Computed values

CoAuCuSn3 (P-3m1), (10-10) surface, 10.6 Å film by PBEsol → work function φ 4.3 eV
Ti2CrCo(110) slab (No. 225), 4.2-Å-thick slab by PBEsol → work function φ 4.3 eV
CrAl2, (001)-oriented slab, roughly 12 Å in thickness, outermost Al sites occupied by Mg by HSE06 (remark: doubtful) → work function φ 3.9 eV
Ga2Al3As4Sb(010) slab (No. 44), 6.1-Å-thick slab by LDA (remark: doubtful) → work function φ 4.9 eV
Fe2Al(110) slab (No. 141), 3.8-Å-thick slab by HSE06 → work function φ 4.0 eV
Hf2ZrTiTe8, V(Te)⁰ center (next to 2 Hf and 1 Ti) in a sheet, periodic cell with 36 atoms by r²SCAN+SOC → work function φ 4.7 eV
MgCoGa2, (010)-oriented slab, slab thickness of about 7 Å, surface indexed in the ordered cell by PBEsol → work function φ 4.4 eV
Au3Sn4(100) slab (No. 12), 11.3-Å-thick slab by r²SCAN → work function φ 4.4 eV
Hf2TiTe6, neutral Ti-on-Te antisite (next to 3 Hf) in a sheet, 27-atom cell by PBEsol (remark: doubtful) → work function φ 4.7 eV
Zr3Fe2Cu, (110)-oriented slab, roughly 9 Å in thickness, outermost Cu sites occupied by Au by HSE06 → work function φ 4.2 eV
Sr2IrZn(11-20) slab (No. 160), 19.5-Å-thick slab by vdW-DF → work function φ 2.0 eV
Pt5Ag4(100) slab (No. 139), 8.5-Å-thick slab by SG4 → work function φ 4.7 eV
Hf2ZnIn(110) slab (No. 123), 4.3-Å-thick slab by HISS → work function φ 3.7 eV
Sr3Al2Sn2(100) slab (No. 71), 8.9-Å-thick slab by PBEsol → work function φ 3.4 eV
Ti2Nb2In, (010) film, about 11 Å thick (on the ordered crystal's own axes) by r²SCAN → work function φ 4.2 eV
Zr2Zn3(110) slab (No. 43), 7.7-Å-thick slab by r²SCAN+rVV10 → work function φ 3.4 eV
Zr4Ag(110) slab (No. 87), 5.0-Å-thick slab by LDA → work function φ 3.0 eV
RhCo4Ga5(110) slab (No. 123), 4.1-Å-thick slab by HSE06 (remark: doubtful) → work function φ 4.6 eV
Fe5Pt3PdNi (P4mm), (110) surface, 5.6 Å film by r²SCAN → work function φ 4.8 eV
Ti2Sn(001) slab (No. 139), 18.0-Å-thick slab by r²SCAN → work function φ 3.5 eV
InNiGe(110) slab (No. 216), 8.4-Å-thick slab by r²SCAN → work function φ 4.6 eV
BaY2S3 (P-3m1), (10-10) surface, 13.8 Å film by r²SCAN → work function φ 3.6 eV
BiTeS(010) slab (No. 12), 6.4-Å-thick slab by HSE06 (remark: doubtful) → work function φ 4.1 eV
PdAuAl4, (101)-oriented slab, roughly 14 Å in thickness, corresponding to a {111} face of the cubic parent by optPBE-vdW → work function φ 4.5 eV